Computed values

NiTl2F6 [Fm-3m]
functional: r2SCAN meta-GGA
energy of formation: -1.95 eV/atom

Li2CrF6 [P42/mnm]
functional: r2SCAN+rVV10
energy to give off F2: 3.59 eV per molecule
mass that the first step gives off as F2: 10.6 %

tetragonal Na3SbS4
functional: r2SCAN meta-GGA
net moment: 0.00 μB/atom

BaCuScS3 [Cmcm]
functional: HSEsol
volume: 20.6 Å³/atom